Simulation summary

Task: estimate the r²SCAN+rVV10 result for the (010) surface of YZr2Sn (Cmcm).
Answer: surface energy 0.9 J/m²

Task: estimate the r²SCAN result for the (10-2) facet of triclinic Cu5Pd4Si (P-1).
Answer: work function 4.8 eV

Task: estimate the HSE result for monoclinic OsAsSe (P21/c).
Answer: calculated least direct gap 2.15 eV and calculated band gap with spin-orbit coupling 1.77 eV

As measured, HgCu2SiSe4 (wurtz-stannite, Pmn21) has a density of 6.248 g/cm³ (300 K, X-ray).
Task: estimate the r²SCAN+rVV10 result for tetragonal HgCu2SiSe4 (I-42m).
Answer: density 6.29 g/cm³, energy above competing phases -3 meV/atom and cohesive energy 3.42 eV/atom

Q: What does r²SCAN+U give for rhombohedral CrHo3O6 (R-3) (remark: 4f levels left out)?
A: The calculated band gap is 3.3 eV.

Task: estimate the r²SCAN+rVV10 result for the (22-1) facet of monoclinic HgPbAg2Te3S (Cm).
Answer: surface energy 0.3 J/m²

Task: estimate the r²SCAN result for monoclinic Pd2BaS4 (P21/m).
Answer: density 5.05 g/cm³, energy above competing phases -24 meV/atom and cohesive energy 4.16 eV/atom

Q: What does HSE06 with spin-orbit coupling where it matters, averaged at 300 K, over all directions give for Cu2MgSiSe4 (Pmn21)?
A: The mean hole mass in HSE06 is 0.72 mₑ.